{"compound": "N2O on p(2×1)-O/W(110), 0.5 ML O in threefold hollows", "system": "coverage 0.88 per nm², intact", "method": "rev-vdW-DF2", "remark": "not checked against measurements; at best metastable, as a reacted form is lower in r2SCAN+rVV10", "adsorption energy (negative if bound) [eV]": -1.19}
{"compound": "SiH4 on the Si-terminated (112) surface of tetragonal WSi2 bearing 9.6 CO species per nm²", "system": "1.24 nm² cell", "method": "RPBE//rev-vdW-DF2", "remark": "the same calculation in rev-vdW-DF2 missed its lab check on clean surfaces; the surface itself rearranges; the layer rearranges into a lower form than its reference; the layer has a lower arrangement that the search missed; the search may have missed a lower arrangement of the layer; may include a further rebuilding of the surface; the layer is metastable", "adsorption energy (negative if bound) [eV]": 0.50, "change in adsorption energy from the clean surface (positive if weaker) [eV]": 0.40}
{"compound": "I adatom on Ir(111) precovered with 7.8 CO per nm²", "system": "1.03 nm² cell", "method": "optB88-vdW//rev-vdW-DF2", "remark": "the same calculation in rev-vdW-DF2 missed its lab check on clean surfaces; the layer rearranges into a higher form than its reference, and a lower one may exist", "adsorption energy (negative if bound) [eV]": -2.63, "change in adsorption energy from the clean surface (positive if weaker) [eV]": 0.39}
{"compound": "Al(CH3)3 adsorbed on Al-terminated RuAl(100) precovered with 5.6 Cl per nm²", "system": "1.07 nm² cell", "method": "RPBE//rev-vdW-DF2", "remark": "the same calculation in rev-vdW-DF2 missed its lab check on clean surfaces; the search may have missed a lower arrangement of the layer", "adsorption energy (negative if bound) [eV]": -0.07, "change in adsorption energy from the clean surface (positive if weaker) [eV]": 0.48}
{"compound": "NO adsorbed on the (0001) face of ruthenium already covered with 1.9 cyclopentadienyl ligands per square nanometer", "system": "1.59 nm² cell", "method": "rev-vdW-DF2", "remark": "this method missed its lab check on clean surfaces", "adsorption energy (negative if bound) [eV]": -3.01}
{"compound": "SiH2I2* on acac-precovered CoSi(100) (mixed Co–Si termination, 2.6 acac ligands/nm²)", "system": "1.56 nm² cell, acac: acetylacetonate", "method": "r2SCAN+rVV10//rev-vdW-DF2", "remark": "the same calculation in rev-vdW-DF2 missed its lab check on clean surfaces; it may split as it lands; the slab's lower magnetic state isn't used", "adsorption energy (negative if bound) [eV]": -1.20}
{"compound": "Al(iPr-amd)(C2H5)2 adsorbed on Al/Cu-terminated η2-CuAl(001) (axes b < c < a)", "system": "iPr-amd: N,N'-diisopropylacetamidinate", "method": "r2SCAN+rVV10//rev-vdW-DF2", "remark": "the same calculation in rev-vdW-DF2 missed its lab check; some starts fell apart, so it may be short-lived", "adsorption energy (negative if bound) [eV]": -1.31, "formation energy (against Al(s), CH4(g), NH3(g) and H2(g)) [eV]": 8.09}
{"compound": "SiMe3(NHSiMe3) adsorbed on bare GaN(10-10)", "system": "coverage 0.55 per nm², intact", "method": "ωB97M-V//r2SCAN+rVV10", "remark": "not checked against measurements; at best metastable, as a reacted form is lower in r2SCAN+rVV10", "adsorption energy (negative if bound) [eV]": -1.76}
{"compound": "acetylacetone (enol) adsorbed on α-quartz SiO2(0001) with 9.7 F per nm²", "system": "coverage 0.70 per nm², intact", "method": "r2SCAN+rVV10", "remark": "not checked against measurements", "adsorption energy (negative if bound) [eV]": -0.44}
{"compound": "SiCl4 adsorbed on Si-terminated NiSi2(111) precovered with 15.6 Si per nm²", "system": "1.15 nm² cell", "method": "optB88-vdW//rev-vdW-DF2", "remark": "the same calculation in rev-vdW-DF2 missed its lab check on clean surfaces", "adsorption energy (negative if bound) [eV]": -0.46, "change in adsorption energy from the clean surface (positive if weaker) [eV]": 0.05}
{"compound": "CO-precovered Rh(111) (9.9 CO per nm²) with adsorbed N2", "system": "1.01 nm² cell", "method": "optB88-vdW//rev-vdW-DF2", "remark": "the same calculation in rev-vdW-DF2 missed its lab check on clean surfaces", "adsorption energy (negative if bound) [eV]": -0.41, "change in adsorption energy from the clean surface (positive if weaker) [eV]": 0.22}
{"compound": "atomic N adsorbed on fluorinated bixbyite Y2O3(111), with 9.3 F per nm²", "system": "coverage 0.52 per nm²", "method": "r2SCAN+rVV10", "remark": "not checked against measurements; one of several forms of this termination; a bond of the surface opens", "adsorption energy (negative if bound) [eV]": -1.58, "adsorption energy (against half a free N2 molecule) [eV]": 3.21}
{"compound": "MoHCp(CO)3 adsorbed on Mo(110) precovered with 11.4 O per nm²", "system": "1.75 nm² cell", "method": "RPBE//rev-vdW-DF2", "remark": "the same calculation in rev-vdW-DF2 missed its lab check on clean surfaces; a bond is so stretched that an adsorbate may be little more than its pieces; it may split as it lands; the layer has a lower arrangement that the search missed", "adsorption energy (negative if bound) [eV]": -0.39}
{"compound": "Ni(Me-amd)2 adsorbed on Al/Ni-terminated NiAl(110) precovered with 1.8 CH3CH(CH2)CH3 per nm²", "system": "1.64 nm² cell, Me-amd: N,N'-dimethylacetamidinate", "method": "r2SCAN+rVV10//rev-vdW-DF2", "remark": "the same calculation in rev-vdW-DF2 missed its lab check on clean surfaces", "adsorption energy (negative if bound) [eV]": -3.15, "change in adsorption energy from the clean surface (positive if weaker) [eV]": 0.31}
{"compound": "SiBr3N(CH3)2 adsorbed on Si/Ti-terminated C54-TiSi2(131) (axes a < b < c)", "method": "rev-vdW-DF2", "remark": "this method missed its lab check; some starts fell apart, so it may be short-lived", "adsorption energy (negative if bound) [eV]": -1.36, "formation energy (against CH4(g), NH3(g), SiH4(g), HBr(g) and H2(g)) [eV]": -2.31}
{"compound": "AlH2(N(CH3)2) adsorbed on Al/Cu-terminated θ-CuAl2(101)", "method": "optB88-vdW//rev-vdW-DF2", "remark": "the same calculation in rev-vdW-DF2 missed its lab check", "adsorption energy (negative if bound) [eV]": -2.01, "formation energy (against Al(s), CH4(g), NH3(g) and H2(g)) [eV]": 0.15}